| compound | case | method | remark | result |
|---|---|---|---|---|
| α-cristobalite SiO2(101) with 4.9 single silanols per nm² | reaction O-AlMe2* + O3 → O-AlMe(CH2-OOOH)* (oxidant's insertion; following O-H* + AlMe3 → O-AlMe2* + CH4; the grafted Al is bonded to one O and one OH of the surface), 1.63 nm² cell | HSE06-D3(BJ)//r2SCAN+rVV10 | not checked against measurements; a lower path may exist; one determinant describes ozone poorly | forward reaction barrier from the adsorbed state 0.54 eV; transition-state energy relative to the separated reactants 0.29 eV; ΔE‡_rev 2.21 eV |
| silicon (100)-(2×1) with a single hydrogen on each dimer atom | etch step (*Ge)2(*SiH)SiH + HCl(g) → (*Ge)2SiHCl + *SiH2 (HCl breaking the Si-Si dimer bond; Ge in place of two of the site's Si neighbours), cell area 1.18 nm² | ωB97M-V//r2SCAN+rVV10 with a CCSD(T) cluster correction | r2SCAN+rVV10 missed its lab check on barriers | intrinsic barrier from the adsorbed state 1.58 eV; transition-state energy relative to the separated reactants 1.43 eV; activation barrier in the reverse direction 2.38 eV; overall energy barrier (largest energy rise from any state to any later state) 1.58 eV |
| 2×1 reconstruction of the Si0.5Ge0.5 (100) surface terminated with one chlorine per dimerized atom | reaction Cl* + AsH3 → AsH2* + HCl, supercell area of 1.22 nm² | ωB97M-V//r2SCAN+rVV10 | r2SCAN+rVV10 missed its lab check on barriers; one random arrangement of the alloy | transition-state energy relative to the adsorbed state 1.14 eV; transition-state energy relative to the separated reactants 0.96 eV |
| TiN (100), bare | reaction CF3C2H4SH → C3H4F3S* + H* (by S-H scission, with the H going to the surface's N), supercell area of 1.16 nm² | r2SCAN+rVV10 | this method missed its lab check on barriers | transition-state energy relative to the adsorbed state 0.16 eV; transition-state energy relative to the separated reactants -0.83 eV |
| amorphous Si3N4 with surface densities of 4.3 NH2 and 4.3 NH per nm² | reaction [C4H7O2]* + MoCl5 → Cl* + [C4H7O2]MoCl4 at a full inhibitor layer of butanoic acid (bound by nPrCOOH + NH2* → C4H7O2* + NH3; 4.3 per nm²), supercell area of 1.16 nm² | HSE06-D3(BJ)//r2SCAN+rVV10 | not checked against measurements; a structure isn't fully relaxed; from a constrained structure, not a true saddle; its edge-sharing tetrahedra may be unusually reactive; its electronic state is in doubt; one patch of a glass that a learned potential made; other bonds change too; the slab has a lower form | transition-state energy relative to the adsorbed state 4.32 eV |